Simulation summary

amorphous In-Ga-O with In:Ga = 2:1, H atom (of a hydroxyl; nearest O at 0.980 and 1.84 Å; its O has In at 2.18 Å (which has 4 O), In at 2.23 Å (6 O), In at 2.32 Å (7 O)) at interstitial H (charge -1; as a hydroxyl; nearest metals In at 2.6 Å, In at 2.8 Å, In at 2.8 Å, In at 2.8 Å and Ga at 2.8 Å) by r2SCAN meta-GGA (remark: such values missed their lab check, which had only other elements; a learned potential made the glass; metals trap two of the electrons, and in HSE06 such forms are almost never as stable as charge +1; includes a lasting rearrangement of the glass) -> ²H NMR quadrupolar coupling parameter C_Q 0.244 MHz, asymmetry parameter of the nuclear quadrupole interaction 0.04
amorphous Ga-Zn oxide (Ga:Zn = 1:1), H atom (neighbours Ga at 1.63 Å (which has 3 O), Zn at 1.88 Å (3 O); nearest O at 2.82 and 2.92 Å) at an O vacancy holding one H (charge -1; as H on metal; the missing O was bonded to 1 Ga and 2 Zn; nearest metals Ga at 1.7 Å, Zn at 2.0 Å, Zn at 2.3 Å, Zn at 2.8 Å and Ga at 3.6 Å) by HSE06 on r²SCAN geometries (remark: such values missed their lab check, which had only other elements; a learned potential made the glass; it may ionize in a larger cell; metals trap two of the electrons) -> ²H NMR quadrupolar coupling parameter C_Q 0.069 MHz, asymmetry parameter of the nuclear quadrupole interaction 0.31